ordered Sr0.5Ca0.5LiP [P-3m1, no. 164] was studied in DFT-PBEsol, where its static ε_r equals 27.3.
Within r2SCAN+D3(BJ)-ATM, Bi1 F6 Y1 [Fm-3m, no. 225] is found to have an average ε_∞ of 2.133, a n_avg (long-wavelength limit, mean over directions) of 1.460 and a n_e − n_o of 0.000.
Within DFT-PBEsol, Ir1 Sb1 Ti6 [Pm-3, no. 200] is found to have a bulk modulus K of 152 GPa.
F6 Sr1 V1 [R-3m, no. 166] (+2% biaxial strain in (11-20), no Poisson relaxation) was studied in DFT-HSE06, where its net spin moment equals 0.12 Bohr magnetons per atom.
ordered Mg0.75Cd1.25C [P-43m, no. 215] was studied in DFT-PBEsol, where its highest Gamma-point phonon wavenumber of the calculated cell equals 459.9 cm⁻¹.
Ba2 Mn2 O8 Sr1 [R-3m, no. 166] ((0001)-plane biaxial strain: -1.5%) was studied in DFT-r2SCAN, where its computed E_gap equals 1.72 eV.
Al1 B3 Ga2 N2 Sb4 [Cm, no. 8] was studied in DFT-r2SCAN, where its minimum optical phonon frequency ω_min at the Γ point (imaginary modes negative) equals 46.42 cm⁻¹.
Within mBEEF, PtNi3Si2 [P4mm] is found to have a mean atomic volume of 11.8 Å³/atom.
Within PET-OMat-S (machine-learned potential), In4 N1 P3 [P-43m, no. 215] is found to have a κ_l,avg (300 K) of 28.19 W m⁻¹ K⁻¹ and a direction-averaged lattice contribution to the thermal conductivity at 300 K with every element isotopically pure of 28.29 W m⁻¹ K⁻¹.
Within DFT-HSE06, MoNi5 [Cmmm] is found to have an E_form of 0.15 eV/atom.
RbIrSe2 [R3m] was studied in DFT-r2SCAN, where its E_form equals -0.74 eV/atom.
Within DFT-PBEsol, Ge5SSe4 [C2/m] (remark: without LO-TO splitting) is found to have a highest Γ-point phonon frequency of 191 cm⁻¹.
Ir1 Rb1 S2 [P-3m1, no. 164] was studied in DFT (LDA), where its arithmetic mean of the Voigt and Reuss shear moduli equals 44.59 GPa, its E_VRH equals 114.5 GPa, its C11 equals 170.2 GPa, its C12 equals 66.74 GPa and its C13 equals 49.25 GPa.
B2 Mn2 Rh1 [Cmmm, no. 65] was studied in r2SCAN+rVV10, where its E_form equals -0.45 eV/atom.
Within DFT-PBEsol, As1 Ga4 N1 P2 [R3m, no. 160] is found to have a minimum optical phonon frequency ω_min at the Γ point (imaginary modes negative) of 55.04 cm⁻¹.
Ge1 Ru2 Si1 Y1 [I4mm, no. 107] ((001)-plane biaxial strain: +3%) was studied in HSE12+SOC, where its E_strain equals 30.50 meV atom⁻¹ and its ⟨σ_∥⟩ (tension positive) equals 9.369 GPa.
Within LDA (VWN)+SOC, NbMoN [P4/nmm] is found to have an average DOS within approximately ±0.2 eV of the Fermi level of 0.304 states/eV per atom.
Cl6 Na2 Pb1 Sn1 [R3, no. 146] was studied in DFT-r2SCAN, where its average ε_∞ equals 3.362, its n_avg (long-wavelength limit, mean over directions) equals 1.833 and its n_e − n_o equals -0.005.
Within DFT-PBEsol, B2 La1 Ni2 [C2/c, no. 15] is found to have a mean atomic volume of 12.8 Å³/atom.
FrRbCuAgTe2 [C2/m] was studied in DFT-HSE06, where its mean separation ⟨d⟩ between silver and its 3 closest neighbors equals 2.783 Å and its mean separation ⟨d⟩ between copper and its 3 closest neighbors equals 2.631 Å.
La2 Ni1 Pd1 [P4/mmm, no. 123] was studied in DFT-PBEsol, where its bulk modulus K equals 74 GPa.
Al3 Au1 Ru2 [P4/mmm, no. 123] was studied in DFT-PBEsol, where its E_form equals -0.64 eV/atom.
In3GaP4 [Amm2] was studied in DFT (LDA) (remark: doubtful: it includes the strain energy of another functional's geometry), where its E_form equals -0.24 eV/atom.
K2SCl6 [C2/m] was studied in DFT-HSE06, where its mean atomic volume equals 26.7 Å³/atom.